First-principles data

PW91 run on Na2TaNbO6 (No. 148) finished: calculated E_g = 2.29 eV
GGA-PBE run on BaPbO3 (Imma), started as Imma finished: calculated E_g = 0.26 eV